crystal	system	theory	remark	result
I atom loss from gaseous SiH₃I to form SiH₃	-	PBE0-D3(BJ)//ωB97X-D3(BJ)	not checked against measurements	bond dissociation energy (BDE) at 0 K 3.11 eV
Si-doped GaN (P63mc, 2.08% of N sites substituted, 9.2×10²⁰ cm⁻³)	neutral dopants on a regular lattice, r2SCAN cell of the dopant-free crystal, SOC off	r2SCAN meta-GGA	not checked against measurements; the valence band edge is ill-defined	calculated mean energy of the majority-spin in-gap impurity band above the valence band maximum 0.59 eV; calculated bottom of the majority-spin impurity band in the band gap, measured from the valence band maximum 0.46 eV; calculated top of the majority-spin in-gap impurity band relative to the VBM 0.65 eV; in-gap impurity band filling (majority spin) 100 %; Si character of the majority-spin in-gap impurity band 21 %; contribution of the atoms neighboring Si to the majority-spin in-gap impurity band 25 %
Zr monovacancy on the Si termination of CrB-type ZrSi(010)	ideal surface with the energetically preferred termination	r2SCAN meta-GGA	not checked against measurements; uses lower magnetic states in which it wasn't relaxed	jump attempt frequency across [001] in Vineyard's harmonic transition state theory 4.3 THz; magnitude of the imaginary mode frequency at the saddle point for the hop across [001] 2.5 THz
gas-phase reaction HfCpCl3 + SiH3NHSiH3 → Hf(N(SiH3)2)Cl3 + CpH	second reactant: a molecular model of an imide bridge; surface modeled: silicon nitride	transition-state theory with Eckart tunneling on ωB97M-V//ωB97X-D3(BJ)	not checked against measurements; another of the model's groups binds in the highest saddle, which may lie too low	log10 per-collision reaction probability (HPL, 100 °C) -24.2; log10 per-collision reaction probability (HPL, 200 °C) -20.7; log10 per-collision reaction probability (HPL, 300 °C) -18.3; log10 per-collision reaction probability (HPL, 400 °C) -16.6